First-principles data

gas-phase dissociative ionization e⁻ + Mg(OH)(OtBu) → Mg(OtBu) + OH⁺ + 2 e⁻ by PBE0-D3(BJ)//ωB97X-D3(BJ) (remark: not checked against measurements) -> thermodynamic threshold (T = 0 K) 17.32 eV
gas-phase dissociative ionization e⁻ + HfCp2H → HfCp2 + H⁺ + 2 e⁻ by B2GP-PLYP-D3(BJ)//ωB97X-D3(BJ) (remark: not checked against measurements; a ground state's spin is unsure) -> thermodynamic threshold (T = 0 K) 16.91 eV
I⁻ production by DEA to gas-phase InHI2 with InHI as the neutral fragment by PBE0-D3(BJ)//ωB97X-D3(BJ) (remark: not checked against measurements) -> thermodynamic threshold (T = 0 K) -0.18 eV
gas-phase dissociative ionization e⁻ + Hhfac → CF3CCHC(O)CF3⁺ (rearranged) + OH + 2 e⁻, parent molecule: hexafluoroacetylacetone (enol) by ωB97M-V//ωB97X-D3(BJ) -> thermodynamic threshold (T = 0 K) 13.58 eV